At the hybrid DFT (HSE06) level, BaCuO4 [P-1, #2] (remark: doubtful: it includes the strain energy of another functional's geometry) shows a formation energy of -1.03 eV/atom.
At the hybrid DFT (HSE06) level, Sn2HgS3 [I4/mmm] (remark: doubtful: it includes the strain energy of another functional's geometry) shows a formation energy of -0.24 eV/atom.